- In3AgPtPdY3 [P-6]: r2SCAN interband imaginary permittivity ε″ at 0.5 eV 20, interband imaginary permittivity ε″ at 0.75 eV 16, interband imaginary permittivity ε″ at 1 eV 24, interband imaginary permittivity ε″ at 1.25 eV 40, interband imaginary permittivity ε″ at 1.5 eV 30, interband imaginary permittivity ε″ at 2 eV 21
- RuI2Br [Amm2]: r2SCAN+rVV10 interband imaginary permittivity ε″ at 3 eV 6.3, interband imaginary permittivity ε″ at 5 eV 3.4
- calcium rhodium arsenide CaRh4As12 [Im-3]: r2SCAN interband imaginary permittivity ε″ at 0.5 eV 40, interband imaginary permittivity ε″ at 0.75 eV 17, interband imaginary permittivity ε″ at 1 eV 8.2, interband imaginary permittivity ε″ at 1.25 eV 4.9, interband imaginary permittivity ε″ at 1.5 eV 4.5, interband imaginary permittivity ε″ at 2 eV 13
- titanium palladium antimonide TiPd5Sb [P4/mmm]: r2SCAN interband imaginary permittivity ε″ at 0.5 eV 22, interband imaginary permittivity ε″ at 0.75 eV 54, interband imaginary permittivity ε″ at 1 eV 45, interband imaginary permittivity ε″ at 1.25 eV 39, interband imaginary permittivity ε″ at 1.5 eV 44, interband imaginary permittivity ε″ at 2 eV 43
- YZrAl4 [F-43m]: r2SCAN interband imaginary permittivity ε″ at 3 eV 17, interband imaginary permittivity ε″ at 5 eV 10
- DyPd2Ge2 [I4/mmm]: r2SCAN interband imaginary permittivity ε″ at 3 eV 9.1, interband imaginary permittivity ε″ at 5 eV 8.2
- YRh2Zn intermetallic [P4/mmm]: r2SCAN interband imaginary permittivity ε″ at 0.5 eV 8.4, interband imaginary permittivity ε″ at 0.75 eV 20, interband imaginary permittivity ε″ at 1 eV 14, interband imaginary permittivity ε″ at 1.25 eV 15, interband imaginary permittivity ε″ at 1.5 eV 24, interband imaginary permittivity ε″ at 2 eV 17
- NaAuSn [Pnma]: r2SCAN interband imaginary permittivity ε″ at 0.5 eV 30, interband imaginary permittivity ε″ at 0.75 eV 36, interband imaginary permittivity ε″ at 1 eV 41, interband imaginary permittivity ε″ at 1.25 eV 30, interband imaginary permittivity ε″ at 1.5 eV 20, interband imaginary permittivity ε″ at 2 eV 23
- Ti2RuRh9 intermetallic [P4/mmm]: r2SCAN interband imaginary permittivity ε″ at 3 eV 27, interband imaginary permittivity ε″ at 5 eV 5.9
- Y3ZnIn2 intermetallic [P4/mmm]: r2SCAN interband imaginary permittivity ε″ at 3 eV 13, interband imaginary permittivity ε″ at 5 eV 5.0
- PrGa6 intermetallic [P4/nbm]: r2SCAN interband imaginary permittivity ε″ at 0.5 eV 31, interband imaginary permittivity ε″ at 0.75 eV 37, interband imaginary permittivity ε″ at 1 eV 40, interband imaginary permittivity ε″ at 1.25 eV 46, interband imaginary permittivity ε″ at 1.5 eV 41, interband imaginary permittivity ε″ at 2 eV 36
- Ti2Ru intermetallic [Cmcm]: r2SCAN interband imaginary permittivity ε″ at 0.5 eV 59, interband imaginary permittivity ε″ at 0.75 eV 38, interband imaginary permittivity ε″ at 1 eV 26, interband imaginary permittivity ε″ at 1.25 eV 30, interband imaginary permittivity ε″ at 1.5 eV 32, interband imaginary permittivity ε″ at 2 eV 29
- Ta3Nb4W intermetallic [P4/mmm]: r2SCAN interband imaginary permittivity ε″ at 3 eV 20, interband imaginary permittivity ε″ at 5 eV 22
- TiPt2Au [Pmmn]: r2SCAN interband imaginary permittivity ε″ at 3 eV 25, interband imaginary permittivity ε″ at 5 eV 7.3
- neptunium nitride Np2N [P-3m1]: r2SCAN interband imaginary permittivity ε″ at 3 eV 17, interband imaginary permittivity ε″ at 5 eV 13
- Zr3RhC [Cmcm]: r2SCAN interband imaginary permittivity ε″ at 3 eV 12, interband imaginary permittivity ε″ at 5 eV 9.9
- Sr2CaZn4Ga3 intermetallic [P-4m2]: r2SCAN interband imaginary permittivity ε″ at 0.5 eV 65, interband imaginary permittivity ε″ at 0.75 eV 38, interband imaginary permittivity ε″ at 1 eV 23, interband imaginary permittivity ε″ at 1.25 eV 17, interband imaginary permittivity ε″ at 1.5 eV 19, interband imaginary permittivity ε″ at 2 eV 22
- scandium rhodium silicide Sc3Rh5Si2 [P4/mbm]: r2SCAN interband imaginary permittivity ε″ at 3 eV 14, interband imaginary permittivity ε″ at 5 eV 10
- Li3ScCd4 intermetallic [P4/mmm]: r2SCAN interband imaginary permittivity ε″ at 3 eV 7.3, interband imaginary permittivity ε″ at 5 eV 2.4
- Zr4AlSn [I422]: r2SCAN interband imaginary permittivity ε″ at 0.5 eV 60, interband imaginary permittivity ε″ at 0.75 eV 35, interband imaginary permittivity ε″ at 1 eV 33, interband imaginary permittivity ε″ at 1.25 eV 21, interband imaginary permittivity ε″ at 1.5 eV 19, interband imaginary permittivity ε″ at 2 eV 19
- nickel bismuth sulfide Ni2BiS [I-42d]: r2SCAN interband imaginary permittivity ε″ at 0.5 eV 44, interband imaginary permittivity ε″ at 0.75 eV 45, interband imaginary permittivity ε″ at 1 eV 40, interband imaginary permittivity ε″ at 1.25 eV 41, interband imaginary permittivity ε″ at 1.5 eV 28, interband imaginary permittivity ε″ at 2 eV 20
- ScPd5 intermetallic [Cmmm]: r2SCAN interband imaginary permittivity ε″ at 0.5 eV 48, interband imaginary permittivity ε″ at 0.75 eV 48, interband imaginary permittivity ε″ at 1 eV 34, interband imaginary permittivity ε″ at 1.25 eV 32, interband imaginary permittivity ε″ at 1.5 eV 28, interband imaginary permittivity ε″ at 2 eV 18
- TaPdAl2 [P4/mmm]: r2SCAN interband imaginary permittivity ε″ at 0.5 eV 31, interband imaginary permittivity ε″ at 0.75 eV 31, interband imaginary permittivity ε″ at 1 eV 30, interband imaginary permittivity ε″ at 1.25 eV 30, interband imaginary permittivity ε″ at 1.5 eV 28, interband imaginary permittivity ε″ at 2 eV 21
- Hf5ZrIn6 intermetallic [Cmmm]: r2SCAN interband imaginary permittivity ε″ at 3 eV 16, interband imaginary permittivity ε″ at 5 eV 12